We ran PBEsol on Cs2UI4Br2 [I4/mmm] (remark: doubtful: the cell and its end members may not have kept one structure) and found that its mixing energy relative to Cs2UBr6 and Cs2UI6 in the Fm-3m structure is 0.213 meV/atom.